1. BeZn2SeTe2 (P3m1), (11-20) surface, 4.1 Å film: BEEF-vdW (remark: doubtful: it includes the strain energy of another functional's geometry) surface energy 0.24 J m⁻²
2. LaTa2Fe3 (P4/mmm), (110) facet, 4.3 Å film: optPBE-vdW (remark: doubtful: it includes the strain energy of another functional's geometry) surface energy 1.64 J m⁻²
3. thallium nickelate (TlNiO3) (Pnma), (001) facet, 10.4 Å film: DFT-r2SCAN surface energy 1.14 J m⁻²
4. YB2C (Pbam), (100) facet, 6.7 Å film: r2SCAN+D3(BJ) surface energy 2.70 J m⁻²
5. TiPt2Zn2 (C2/m), (001) surface, 8.8 Å film: BEEF-vdW (remark: doubtful: it includes the strain energy of another functional's geometry) surface energy 1.21 J m⁻²
6. Fe4PdNi7 (P-1), (001) facet, 6.1 Å film: DFT-HSE06 (remark: doubtful: it includes the strain energy of another functional's geometry) surface energy 2.01 J m⁻²
7. MoCoNi2Si5 (Imm2), (010) facet, 7.6 Å film: DFT-r2SCAN surface energy 1.67 J m⁻²
8. Ag4CuAl3 (P2/m), (110) surface, 4.9 Å film: N12 (remark: doubtful: it includes the strain energy of another functional's geometry) surface energy 0.87 J m⁻²
9. Ti2Co3Al2 (R3m), (11-20) facet, 4.1 Å film: DFT-PBEsol surface energy 1.95 J m⁻²
10. vanadium monosulfide (VS) (P-6m2), (11-20) facet, 6.2 Å film: DFT (LDA) (remark: doubtful: it includes the strain energy of another functional's geometry) surface energy 1.88 J m⁻²
11. CdSe (Pmmn), (100) surface, 6.5 Å film: DFT (LDA) (remark: doubtful: it includes the strain energy of another functional's geometry) surface energy 0.40 J m⁻²
12. Sr2In2O5 (C2/m), (100) facet, 14.4 Å film: SevenNet-0 (machine-learned potential) surface energy 0.47 J m⁻²